Relaxed structures from a DFT study of MoP (P-6m2); WC-type structure, in shear on (0001) along [2-1-10]

They can include metastable forms, forms that only their symmetry keeps from distorting, and reference structures, such as a clean host or a free molecule. Many lattices were held, and may come from another functional.

The crystal (MoP), relaxed in r2SCAN with its shear strain held at 1.4% and its other strains free:
{"group": "C2", "cell": {"a": 3.235, "b": 5.604, "c": 3.182, "beta": 90.8}, "sites": [["Mo", "2a", 0, 0.9999, 0], ["P", "2b", 0, 0.6667, 0.5]]}

The crystal (MoP), relaxed in r2SCAN with its shear strain held at 3.5% and its other strains free:
{"group": "C2", "cell": {"a": 3.235, "b": 5.606, "c": 3.186, "beta": 92.0}, "sites": [["Mo", "2a", 0, 0.9997, 0], ["P", "2b", 0, 0.6669, 0.5]]}

The crystal (MoP), relaxed in r2SCAN with its shear strain held at 7% and its other strains free:
{"group": "C2", "cell": {"a": 3.235, "b": 5.612, "c": 3.199, "beta": 93.99}, "sites": [["Mo", "2a", 0, 0.999, 0], ["P", "2b", 0, 0.6677, 0.5]]}

The crystal (MoP), relaxed in r2SCAN with its shear strain held at 10.5% and its other strains free:
{"group": "C2", "cell": {"a": 3.235, "b": 5.622, "c": 3.22, "beta": 95.96}, "sites": [["Mo", "2a", 0, 0.9977, 0], ["P", "2b", 0, 0.6689, 0.5]]}

The crystal (MoP), relaxed in r2SCAN with its shear strain held at 14% and its other strains free:
{"group": "C2", "cell": {"a": 3.236, "b": 5.634, "c": 3.247, "beta": 97.88}, "sites": [["Mo", "2a", 0, 0.9961, 0], ["P", "2b", 0, 0.6705, 0.5]]}

The crystal (MoP), relaxed in r2SCAN with its shear strain held at 17.5% and its other strains free:
{"group": "C2", "cell": {"a": 3.238, "b": 5.649, "c": 3.282, "beta": 99.77}, "sites": [["Mo", "2a", 0, 0.9941, 0], ["P", "2b", 0, 0.6726, 0.5]]}

The crystal (MoP), relaxed in r2SCAN with its shear strain held at 21% and its other strains free:
{"group": "C2", "cell": {"a": 3.241, "b": 5.667, "c": 3.319, "beta": 101.61}, "sites": [["Mo", "2a", 0, 0.9919, 0], ["P", "2b", 0, 0.6748, 0.5]]}

The crystal (MoP), relaxed in r2SCAN with its shear strain held at 24.5% and its other strains free:
{"group": "C2", "cell": {"a": 3.245, "b": 5.688, "c": 3.36, "beta": 103.42}, "sites": [["Mo", "2a", 0, 0.9894, 0], ["P", "2b", 0, 0.6772, 0.5]]}

The crystal (MoP), relaxed in r2SCAN with its shear strain held at 31.5% and its other strains free:
{"group": "C2", "cell": {"a": 3.257, "b": 5.703, "c": 3.46, "beta": 106.84}, "sites": [["Mo", "2a", 0, 0.9843, 0], ["P", "2b", 0, 0.6823, 0.5]]}

The crystal (MoP), relaxed in r2SCAN with its shear strain held at 28% and its other strains free:
{"group": "C2", "cell": {"a": 3.249, "b": 5.698, "c": 3.408, "beta": 105.15}, "sites": [["Mo", "2a", 0, 0.987, 0], ["P", "2b", 0, 0.6797, 0.5]]}

The crystal (MoP), relaxed in PBEsol with its shear strain held at 1.4% and its other strains free:
{"group": "C2", "cell": {"a": 3.207, "b": 5.556, "c": 3.176, "beta": 90.8}, "sites": [["Mo", "2a", 0, 0.9999, 0], ["P", "2b", 0, 0.6667, 0.5]]}

The crystal (MoP), relaxed in PBEsol with its shear strain held at 3.5% and its other strains free:
{"group": "C2", "cell": {"a": 3.207, "b": 5.557, "c": 3.179, "beta": 92.0}, "sites": [["Mo", "2a", 0, 0.9997, 0], ["P", "2b", 0, 0.6669, 0.5]]}

The crystal (MoP), relaxed in PBEsol with its shear strain held at 7% and its other strains free:
{"group": "C2", "cell": {"a": 3.205, "b": 5.564, "c": 3.193, "beta": 93.99}, "sites": [["Mo", "2a", 0, 0.9989, 0], ["P", "2b", 0, 0.6677, 0.5]]}

The crystal (MoP), relaxed in PBEsol with its shear strain held at 10.5% and its other strains free:
{"group": "C2", "cell": {"a": 3.203, "b": 5.574, "c": 3.215, "beta": 95.95}, "sites": [["Mo", "2a", 0, 0.9976, 0], ["P", "2b", 0, 0.669, 0.5]]}

The crystal (MoP), relaxed in PBEsol with its shear strain held at 14% and its other strains free:
{"group": "C2", "cell": {"a": 3.2, "b": 5.588, "c": 3.245, "beta": 97.87}, "sites": [["Mo", "2a", 0, 0.9959, 0], ["P", "2b", 0, 0.6708, 0.5]]}

The crystal (MoP), relaxed in PBEsol with its shear strain held at 17.5% and its other strains free:
{"group": "C2", "cell": {"a": 3.198, "b": 5.603, "c": 3.28, "beta": 99.75}, "sites": [["Mo", "2a", 0, 0.9938, 0], ["P", "2b", 0, 0.6729, 0.5]]}

The crystal (MoP), relaxed in PBEsol with its shear strain held at 21% and its other strains free:
{"group": "C2", "cell": {"a": 3.196, "b": 5.621, "c": 3.32, "beta": 101.58}, "sites": [["Mo", "2a", 0, 0.9915, 0], ["P", "2b", 0, 0.6752, 0.5]]}

The crystal (MoP), relaxed in PBEsol with its shear strain held at 24.5% and its other strains free:
{"group": "C2", "cell": {"a": 3.194, "b": 5.64, "c": 3.364, "beta": 103.37}, "sites": [["Mo", "2a", 0, 0.989, 0], ["P", "2b", 0, 0.6777, 0.5]]}

The crystal (MoP), relaxed in PBEsol with its shear strain held at 31.5% and its other strains free:
{"group": "C2", "cell": {"a": 3.188, "b": 5.646, "c": 3.478, "beta": 106.71}, "sites": [["Mo", "2a", 0, 0.9836, 0], ["P", "2b", 0, 0.6831, 0.5]]}

The crystal (MoP), relaxed in PBEsol with its shear strain held at 28% and its other strains free:
{"group": "C2", "cell": {"a": 3.191, "b": 5.647, "c": 3.417, "beta": 105.08}, "sites": [["Mo", "2a", 0, 0.9864, 0], ["P", "2b", 0, 0.6803, 0.5]]}

The crystal (MoP), relaxed in RPBE with its shear strain held at 1.4% and its other strains free:
{"group": "C2", "cell": {"a": 3.256, "b": 5.64, "c": 3.207, "beta": 90.8}, "sites": [["Mo", "2a", 0, 0, 0], ["P", "2b", 0, 0.6667, 0.5]]}

The crystal (MoP), relaxed in RPBE with its shear strain held at 3.5% and its other strains free:
{"group": "C2", "cell": {"a": 3.256, "b": 5.642, "c": 3.21, "beta": 92.0}, "sites": [["Mo", "2a", 0, 0.9997, 0], ["P", "2b", 0, 0.6669, 0.5]]}

The crystal (MoP), relaxed in RPBE with its shear strain held at 7% and its other strains free:
{"group": "C2", "cell": {"a": 3.256, "b": 5.648, "c": 3.224, "beta": 93.99}, "sites": [["Mo", "2a", 0, 0.999, 0], ["P", "2b", 0, 0.6677, 0.5]]}

The crystal (MoP), relaxed in RPBE with its shear strain held at 10.5% and its other strains free:
{"group": "C2", "cell": {"a": 3.255, "b": 5.658, "c": 3.245, "beta": 95.95}, "sites": [["Mo", "2a", 0, 0.9977, 0], ["P", "2b", 0, 0.6689, 0.5]]}

The crystal (MoP), relaxed in RPBE with its shear strain held at 14% and its other strains free:
{"group": "C2", "cell": {"a": 3.256, "b": 5.671, "c": 3.274, "beta": 97.88}, "sites": [["Mo", "2a", 0, 0.9961, 0], ["P", "2b", 0, 0.6706, 0.5]]}

The crystal (MoP), relaxed in RPBE with its shear strain held at 17.5% and its other strains free:
{"group": "C2", "cell": {"a": 3.257, "b": 5.687, "c": 3.308, "beta": 99.77}, "sites": [["Mo", "2a", 0, 0.9941, 0], ["P", "2b", 0, 0.6726, 0.5]]}

The crystal (MoP), relaxed in RPBE with its shear strain held at 21% and its other strains free:
{"group": "C2", "cell": {"a": 3.259, "b": 5.706, "c": 3.347, "beta": 101.6}, "sites": [["Mo", "2a", 0, 0.9918, 0], ["P", "2b", 0, 0.6749, 0.5]]}

The crystal (MoP), relaxed in RPBE with its shear strain held at 24.5% and its other strains free:
{"group": "C2", "cell": {"a": 3.263, "b": 5.726, "c": 3.39, "beta": 103.4}, "sites": [["Mo", "2a", 0, 0.9894, 0], ["P", "2b", 0, 0.6773, 0.5]]}

The crystal (MoP), relaxed in RPBE with its shear strain held at 31.5% and its other strains free:
{"group": "C2", "cell": {"a": 3.271, "b": 5.742, "c": 3.494, "beta": 106.8}, "sites": [["Mo", "2a", 0, 0.9841, 0], ["P", "2b", 0, 0.6826, 0.5]]}

The crystal (MoP), relaxed in RPBE with its shear strain held at 28% and its other strains free:
{"group": "C2", "cell": {"a": 3.267, "b": 5.735, "c": 3.439, "beta": 105.13}, "sites": [["Mo", "2a", 0, 0.9868, 0], ["P", "2b", 0, 0.6798, 0.5]]}
